Within LDA, the half-Heusler MgPdSb (110) surface (film thickness 11.1 Å) is found to have a density of states within about 0.2 eV of the Fermi level of 0.394 states/eV per atom.
Within HSE06, ScZrTaO6 (P42nm) is found to have a calculated widest gap near the Fermi level of 4.898 eV and a calculated gap between filled and empty levels of 4.898 eV.
Within r²SCAN+rVV10, NbSe2 (P63/mmc) is found to have a density of states within about 0.4 eV of the Fermi level of 0.593 states/eV per atom.
Within PBEsol, Pd8CuGe2 (Immm) (remark: without LO-TO splitting) is found to have a top optical phonon of 220 cm-1.
Within r²SCAN+D3(BJ), He_i[0] in TlAu3O6 (C2/m) (30-atom supercell) is found to have a calculated widest gap near the Fermi level of 1.359 eV and a calculated gap between filled and empty levels of 1.359 eV.
ZrAgAl (P-62m) was studied in r2SCAN, where its lattice constant a equals 6.795 Å, its lattice constant c equals 4.209 Å, its density equals 6.691 g/cm³, its mean distance to the nearest neighbour equals 2.713 Å and its shortest distance between two atoms equals 2.616 Å.
Within r2SCAN, HfZrBiSb (P-3m1) is found to have a lattice constant a of 4.159 Å and a lattice constant c of 13.58 Å.
Within r2SCAN, the BaAg2Al2 (100) surface (P4/nmm) (film thickness 6.9 Å) is found to have a mean distance to the nearest neighbour of 2.768 Å, a distance between the film's outermost nuclei of 4.900 Å and a shortest distance between two atoms of 2.514 Å.
Within HSE06, the Zr6B2CS3 (100) surface (C2/m) (film thickness 15.0 Å) is found to have a density of states within about 0.2 eV of the Fermi level of 0.226 states/eV per atom.
In3GaAl6As6Sb4 (C2) was studied in PET-OMat-S+D3(BJ) (machine-learned potential), where its bulk modulus equals 58 GPa.
Within HSE06, the (0001) surface of Mg2RuIn (P63/mmc) (8.3 Å film) (remark: doubtful) is found to have a work function of 3.36 eV.
CsKI2O6 (Pm) was studied in PBEsol, where its transverse speed of sound in a polycrystal equals 1.779 km/s and its elastic Debye temperature equals 223.2 K.